BaGa5, (10-10) surface slab, ~8 Å thick, outermost Ga replaced by Al
functional: HSE
remark: doubtful
density of states within about 0.2 eV of the Fermi energy: 0.219 states/eV per atom

Co2Si3 (space group P-3m1), (0001) surface, 18.5 Å film
functional: DFT-LDA
density of states within about 0.2 eV of the Fermi energy: 0.468 states/eV per atom
electron spin polarization in an energy window around EF: 1.83 %
largest single-site spin moment (m_max): 0.276 μB

Ir3Cu4Al3 (space group P2/m, no. 10), (100) slab, 5.6 Å thick film
functional: vdW-DF-C09
density of states within about 0.2 eV of the Fermi energy: 0.492 states/eV per atom

Co2PtPd (space group P4/mmm, no. 123), (110) slab, 5.6 Å thick film
functional: r²SCAN
density of states within about 0.2 eV of the Fermi energy: 0.878 states/eV per atom
electron spin polarization in an energy window around EF: -69.95 %
largest single-site spin moment (m_max): 2.264 μB

ScTeSe4 (space group C2/m, no. 12), two-dimensional crystal, N = 2 layers
functional: HSE06+D3(BJ)
density of states within about 0.2 eV of the Fermi energy: 0.393 states/eV per atom

SrMoNiP2 (space group I-4m2, no. 119), (100) slab, 5.8 Å thick film
functional: r²SCAN
density of states within about 0.2 eV of the Fermi energy: 0.614 states/eV per atom

HfZrVS6 (space group R3, no. 146)
functional: rMS-RPBEl
remark: doubtful: the cells may be in different spin or electronic states, so their differences needn't come from the stated change
density of states within about 0.2 eV of the Fermi energy: 0.524 states/eV per atom
electron spin polarization in an energy window around EF: 97.52 %
largest single-site spin moment (m_max): 1.208 μB

CrIr5 (space group Amm2, no. 38), (110) slab, 5.7 Å thick film
functional: GGA-PBEsol
remark: doubtful
density of states within about 0.2 eV of the Fermi energy: 1.086 states/eV per atom
electron spin polarization in an energy window around EF: -0.10 %
largest single-site spin moment (m_max): 1.777 μB

Sc2PdZn6 (space group C2/m, no. 12)
functional: HSE
density of states within about 0.2 eV of the Fermi energy: 0.310 states/eV per atom

Rh2B (space group Pnma, no. 62), (010) slab, 3.8 Å thick film
functional: HISS+SOC
density of states within about 0.2 eV of the Fermi energy: 0.597 states/eV per atom

V2Co2Au (space group P4/mbm, no. 127)
functional: HSE
density of states within about 0.2 eV of the Fermi energy: 0.590 states/eV per atom

Ta4Nb (space group I4/m), (001) surface, 8.2 Å film
functional: r²SCAN
remark: doubtful
density of states within about 0.2 eV of the Fermi energy: 0.691 states/eV per atom